compound & space group & system & functional & calculated smallest direct gap [eV] \\
\hline
orthorhombic Ba3ZrTi2O9 & Pmm2 & pressurized to 2.5 GPa & HSEsol & 3.926 \\
Pb2ZrTiO6 & Amm2 & - & AM05 & 2.185 \\
monoclinic Ga7BAs8 & Pm & - & PBEsol & 0.370 \\
orthorhombic B8N7P & Fmm2 & - & PBE0@PBE & 3.899 \\